loss of one Cl atom from adsorbed AlCl4 to the Al/Rh-terminated RhAl(110) surface, leaving AlCl3* and Cl*; harmonic transition-state theory on optB88-vdW//rev-vdW-DF2 (remark: the same calculation in rev-vdW-DF2 missed its lab check on barriers); log10 of the forward rate constant in s⁻¹ (200 °C) 6.5; log10 of the forward rate constant in s⁻¹ (300 °C) 7.5; log10 of the forward rate constant in s⁻¹ (400 °C) 8.3; log10 of the backward rate constant in s⁻¹ (300 °C, per site at unit coverages) 4.4
non-crystalline In–Ga–Zn oxide with [In]:[Ga]:[Zn] = 2:1:1, Zn atom (bonded to 4 O; 3.07 Å from the defect) at interstitial H (charge -1; as a hydroxyl; nearest metals Ga at 2.5 Å, Ga at 2.6 Å, In at 2.8 Å, Ga at 3.1 Å and Ga at 3.1 Å); DFT (r2SCAN) (remark: not checked against measurements; a learned potential made the glass; it may ionize in a larger cell; metals trap two of the electrons, and in HSE06 such forms are almost never as stable as charge +1; includes a lasting rearrangement of the glass; without the cell's charged background, about 0.2 eV higher per unit of positive charge; with the core hole its sign may differ); initial-state Zn 1s binding-energy shift (relative to its element's mean in the defect-free film) -0.11 eV; initial-state Zn 1s binding-energy shift (relative to the same atom without the defect) 0.02 eV
bixbyite indium oxide, Cu replacing In (Cu_In), charge +1, spin 3/2, on the In site with 6 O at a mean 2.18 Å, about C1 symmetry, nucleus: Cu with 6 O at 1.99 to 2.08 Å, part of the defect and with the most spin; PBEsol on HSE06 geometries (remark: the ground state is unsure; not a gapped ground state in this method); net spin on the atom (in its Voronoi cell) 0.888 electrons
a Si dangling bond (backed by two Si and one O) near the interface of HfO2/SiO2 on Si(001), 0.5 Å into the Si from interface 4, the lower (001) face of Si against SiO2; HISS (remark: one site in one model; the same calculation in HSE06 failed its lab check); transition level above valence band of Si (+1/0) 0.35 eV
elementary step CH3CHCH* → CH3CCH* + H* on the Si-terminated (011) surface of PtSi (axes b < a < c); rev-vdW-DF2 (remark: not checked against measurements); reaction energy (each species adsorbed separately) -0.05 eV
glassy InGaZnO4, O atom (neighbours Ga at 1.86 Å (which has 4 O), Ga at 1.96 Å (5 O), Zn at 2.09 Å (4 O), In at 2.61 Å (5 O); 3.42 Å from the defect) at an O vacancy holding two H (charge +1; as H2; the missing O was bonded to 2 In and 1 Ga; nearest metals In at 2.1 Å, Ga at 2.3 Å, In at 3.0 Å, Ga at 3.7 Å and Ga at 3.8 Å); LAK on r2SCAN geometries (remark: not checked against measurements; a learned potential made the glass; it may ionize in a larger cell; this form is never the stable one in HSE06); isotropic ¹⁷O hyperfine coupling -73.4 MHz; principal ¹⁷O hyperfine value (smallest in size) -67.2 MHz; principal ¹⁷O hyperfine value (middle in size) -67.4 MHz; principal ¹⁷O hyperfine value (largest in size) -85.7 MHz
AlN(0001), with NH2 on three in four of the top Al atoms and NH3 on the rest, carrying the product of N-H* + Ru(EtCp)2 → N-Ru(EtCp)* + EtCpH, reaction Ru(EtCp)* + H2 → RuH* + EtCpH, 1.00 nm² slab cell, gas phase at 10 Pa; transition-state theory on optB88-vdW//r2SCAN+rVV10 (remark: not checked against measurements; a higher saddle may lie on the way; the polar slab has an unscreened field; the precursor's own reaction is doubtful; the reference surface relaxed to a lower form); Arrhenius activation energy of the reaction from the adsorbed state (250 °C) 1.38 eV; log10 of the rate constant of the reaction from the adsorbed state in s⁻¹ (250 °C) -3.5; log10 of the reverse rate constant in s⁻¹ (250 °C) 10.7; log10 of the forward rate per site in s⁻¹, ignoring the reverse reaction (250 °C) -10.6
Mo interstitial within a freestanding 2H-MoTe2 monolayer; rev-vdW-DF2; most stable charge with Fermi level in mid gap 0.00 e
dissociation of H from adsorbed SiH3OC(CH3)(CHC(CH3)(O)), leaving SiH2OC(CH3)(CHC(CH3)(O))* with H* also adsorbed, at Pt(111); harmonic transition-state theory on r2SCAN+rVV10//rev-vdW-DF2 (remark: the same calculation in rev-vdW-DF2 missed its lab check on barriers; it probably has a faster way to split; the saddle is mainly another motion than the bond's breaking); log10 of the backward rate constant in s⁻¹ (300 °C, per site at unit coverages) -5.5; log10 of the reaction probability per collision from the gas (300 °C) 0.0
gas-phase dissociative ionization e⁻ + Se(OMe) → Se + OCH3⁺ (rearranged) + 2 e⁻; ωB97M-V//ωB97X-D3(BJ) (remark: not checked against measurements); thermochemical threshold energy at 0 K 9.51 eV
gallium zinc oxide (amorphous, 1 Ga per 5 Zn), O atom (neighbours Zn at 1.95 Å (which has 4 O), Zn at 2.00 Å (4 O), Zn at 2.02 Å (4 O), Zn at 2.11 Å (3 O); 2.23 Å from the defect) at an O vacancy (charge +1; the missing O was bonded to 4 Zn; nearest metals Zn at 1.8 Å, Zn at 2.1 Å, Zn at 2.3 Å, Zn at 2.5 Å and Zn at 3.4 Å); DFT (r2SCAN) (remark: not checked against measurements; a learned potential made the glass; this form is never the stable one in HSE06); isotropic ¹⁷O hyperfine coupling -65.6 MHz; principal ¹⁷O hyperfine value (smallest in size) -58.2 MHz; principal ¹⁷O hyperfine value (middle in size) -58.4 MHz; principal ¹⁷O hyperfine value (largest in size) -80.1 MHz
glassy Ga2O3, O atom (bonded to 3 Ga; 3.22 Å from the defect) at interstitial H (charge +1; as a hydroxyl; nearest metals Ga at 2.3 Å, Ga at 2.4 Å, Ga at 2.5 Å, Ga at 2.7 Å and Ga at 3.1 Å); HSE06 on r2SCAN geometries (remark: such values missed their lab check; a learned potential made the glass); quadrupole coupling C_Q of ¹⁷O 7.29 MHz